intermetallic Li₆Ba₂Mg(221) [C2/m, #12] | r2SCAN+rVV10 | E_vac − EF 2.86 eV
cobalt silicide Co₂Si [Pnma, #62], (100) surface | r2SCAN meta-GGA | E_vac − EF 4.43 eV
Ni3PdGe4 [P21/m], (210) surface, no spin | r2SCAN meta-GGA | E_vac − EF 4.92 eV
zirconium telluride ZrTe₅ [Cmcm, #63], (010) surface | r2SCAN+D4 | E_vac − EF 4.39 eV
zirconium nitride Zr₂N [P4₂/mnm, #136], (111) surface | r2SCAN meta-GGA | E_vac − EF 3.87 eV
intermetallic Ho₂Au₂In(100) [P4/mbm, #127] | r2SCAN meta-GGA | E_vac − EF 4.17 eV
nickel palladium silicide Ni₇PdSi₈ [P1̄, #2], (11̄0) surface, spin-restricted | DFT (PBEsol) | E_vac − EF 4.50 eV
CuCdIn4 [P4/mcc], (112) surface | r2SCAN meta-GGA | E_vac − EF 4.03 eV
titanium silicide Ti₂Si [P6̄2m, #189], (101̄0) surface | r2SCAN meta-GGA | E_vac − EF 3.96 eV
tantalum niobium carbide TaNb₅C₆ [C2/m, #12], (131) surface | r2SCAN meta-GGA | E_vac − EF 3.62 eV
intermetallic Y₅Pb₄(110) [Cmce, #64] | r2SCAN meta-GGA | E_vac − EF 3.30 eV
B2 RuAl [Pm-3m], (210) surface | r2SCAN meta-GGA | E_vac − EF 4.33 eV
scandium iron silicide ScFeSi [Pnma, #62], (102) surface | r2SCAN meta-GGA | E_vac − EF 3.62 eV
intermetallic Lu₂MnCo₂(011) [Immm, #71] | r2SCAN meta-GGA | E_vac − EF 3.27 eV
Pt2Cu [Pnma], (210) surface | r2SCAN meta-GGA | E_vac − EF 5.46 eV
Zr₈C₂N₃(110) [C2/m, #12] | r2SCAN meta-GGA | E_vac − EF 2.89 eV
Ho2CuS [Cmcm], (101) surface | r2SCAN meta-GGA | E_vac − EF 3.02 eV
yttrium iridium silicide YIrSi [P2₁3, #198], (100) surface | r2SCAN meta-GGA | E_vac − EF 3.88 eV
calcium gallium phosphide CaGaP [Pnma, #62], (210) surface | r2SCAN+rVV10 | E_vac − EF 3.57 eV
Re2Fe3Al4 [C2/m], (310) surface | r2SCAN meta-GGA | E_vac − EF 4.72 eV
Ti₃SiC(130) [Cmcm, #63] | r2SCAN meta-GGA | E_vac − EF 4.20 eV
intermetallic Sc₅Cu₂(112̄) [C2/c, #15] | r2SCAN meta-GGA | E_vac − EF 3.52 eV
niobium nickel silicide Nb₂NiSi₂ [Immm, #71], (110) surface, spin-restricted | r2SCAN meta-GGA | E_vac − EF 4.68 eV
intermetallic CrCoGa₂(111) [Fm3̄m, #225] | r2SCAN meta-GGA | E_vac − EF 4.14 eV
intermetallic MnCo₅Ga₆(112) [Immm, #71] | r2SCAN meta-GGA | E_vac − EF 4.39 eV
Ti3BiTe [P21/m], (001) surface | r2SCAN meta-GGA | E_vac − EF 3.74 eV
tetragonal WSi₂(001) | DFT (PBEsol) | E_vac − EF 4.54 eV [experiment: WSi2 (I4/mmm): work function 4.7 eV (300 K)]
eta2-CuAl [C2/m], (201) surface | r2SCAN+rVV10 | E_vac − EF 4.35 eV
Ba3GaO5 [I4/mcm], (100) surface | r2SCAN meta-GGA | E_vac − EF 2.51 eV
intermetallic NbMn(211) [Pm3̄m, #221], spin-restricted | r2SCAN meta-GGA | E_vac − EF 3.66 eV
zirconium germanide Zr₃Ge₂ [P4/mbm, #127], (310) surface | r2SCAN meta-GGA | E_vac − EF 3.78 eV
intermetallic LiPdAl₂(331) [Fm3̄m, #225] | DFT (PBEsol) | E_vac − EF 3.75 eV